First-principles data

According to PBEsol ΔSCF on r²SCAN+rVV10 geometries, an N atom (bonded to 2 C and Mg; accepting an H bond from O; one of 4 alike) of intact adsorbed bis(N,N'-diisopropylacetamidinato)magnesium on (101) face of alpha-cristobalite SiO2 carrying 4.9 hydroxyls per square nanometre as single silanols (adsorbed at an areal density of 0.61/nm²) (remark: its lab check passed, but had no case like this; at best metastable, as a reacted form is lower) has a N 1s binding energy (referenced to the vacuum level of the adsorbate-free surface, calibrated to one measured line) of 403.21 eV.
At the PBEsol ΔSCF on r²SCAN+rVV10 geometries level, an N atom (bonded to 2 C and Hf; N-C 1.45 to 1.46 Å, N-Hf 2.06 Å) of intact adsorbed Hf(NEt2)4 on Ru(0001), with a quarter layer of O in hcp hollows (2×2) (coverage 0.57 per nm²) (remark: its lab check passed, but had no case like this; a charge-transfer final state, so the main line may lie higher) shows a N 1s core-level binding energy relative to E_F (calibrated against one experimental peak) of 397.29 eV.